Compound; Method; Equilibrium interfacial distance d0 [angstrom]
Li (110) on PtSi (111); r2SCAN+rVV10; 1.07
Ga (010) on rutile-type TiO₂ (100); r2SCAN+rVV10; 1.54
Cu (001) on KBr (110); r2SCAN+rVV10; 2.59
Pd (111) on CaMoO₄ (001); r2SCAN+rVV10; 1.83
Ga (010) on diamond-type C (001); r2SCAN+rVV10; 1.76
CoAl (110) on AlN (112̄0); r2SCAN+rVV10; 1.91
TiAl (101) on Ta-terminated tungsten carbide-type TaN (101̄1); r2SCAN+rVV10; 2.30
Ir (111) on NiSi (011); r2SCAN+rVV10; 1.74
In (101) on diamond-type C (111); r2SCAN+rVV10; 2.75
W (110) on PdCoO₂ (011̄2); r2SCAN+rVV10; 1.68
Nb (110) on TaN-terminated ε-TaN-type TaN (112̄1); r2SCAN+rVV10; 1.81
Cu (001) on Sr-terminated SrHfO₃ (101); r2SCAN+rVV10; 2.31
Sn (100) on Y₂Si₂O₇ (110); r2SCAN+rVV10; 2.45
Cu (111) on SrHfO₃ (001); r2SCAN+rVV10; 1.90
Ir (001) on YVO₄ (100); r2SCAN+rVV10; 1.91
W (110) on PtCoO₂ (112̄0); r2SCAN+rVV10; 1.88